Computed values

Formula	Case	Method	Remark	Result
amorphous phase of InGaZnO4 (3 K/ps quench)	In atom (neighbours O at 2.16, 2.16, 2.24 and 2.32 Å; nearest metal Zn at 3.29 Å; 1.96 Å from the defect) with the most spin in its sphere at an O vacancy (charge +1; the missing O was bonded to 1 In, 1 Ga and 1 Zn; nearest metals In at 2.0 Å, Zn at 2.0 Å, Ga at 2.6 Å, Ga at 3.2 Å and In at 3.8 Å)	r2SCAN	a learned potential made the glass; it may ionize in a larger cell; this form is never the stable one in HSE06	s-projected atomic spin population (PAW sphere) 0.169 electrons; p-orbital spin population in the atom's PAW sphere 0.076 electrons; local d spin magnetization in the PAW sphere 0.000 electrons
amorphous In-Ga-Zn oxide (In:Ga:Zn = 4:2:3)	In atom (bonded to 5 O and 1 H; to 5 O without the defect; 1.87 Å from the defect) at interstitial H (charge -1; as H on metal; nearest metals Zn at 1.8 Å, In at 1.9 Å, Zn at 3.0 Å, Zn at 3.1 Å and In at 3.2 Å)	HSE06 on r2SCAN geometries	such values missed their lab check, which had only other elements; a learned potential made the glass; usually not the lowest form at this charge	QCC C_Q for In-115 120 MHz
gaseous TaF5(C2H4)	name: (ethylene)pentafluorotantalum	ωB97M-V//ωB97X-D3(BJ)	-	energy of the relaxed anion relative to the anion at the neutral geometry -1.20 eV
gas-phase reaction V(tBu)Cl3 → VCl3 + tBu	-	a collision-limit estimate on r2SCAN-D4//PBE0-D3(BJ)	not checked against measurements	upper-bound log10 k(p→∞) at 200 °C, with k in s⁻¹ 1.5; upper-bound log10 k(p→∞) at 300 °C, with k in s⁻¹ 4.6; upper-bound log10 k(p→∞) at 400 °C, with k in s⁻¹ 6.8